First-principles data

formula & symmetry & system & functional & result \\
\hline
Rb2AuCuO2 & C2/m, monoclinic & cell parameters taken from Cs2AuCuO2 & DFT (PBEsol) & ⟨dNN⟩ 2.217 Å; mean bond length between the Rb site and its 3 nearest neighbours 2.965 Å \\
HfNbZr2S8 & C222, orthorhombic & - & GFN1-xTB (tight binding) & volume per atom 22 Å³/atom \\
ZrPtS4 & P2/m & - & PET-MAD-S 1.6+D3(BJ) (machine-learned potential) & incompressibility 38 GPa \\
Ni3Fe & I4/mmm, tetragonal & - & DFT (PBE) & crystallographic density Dx 8.664 g/cc; ⟨dNN⟩ 2.505 Å; lattice parameter a 3.543 Å; c-axis lattice parameter 7.082 Å; minimum Ni–neighbor distance d_min 2.505 Å \\